{"compound": "C14H19NO5", "space_group": "P-1", "method": "r2SCAN+rVV10", "average H Bader charge [e]": 0.06}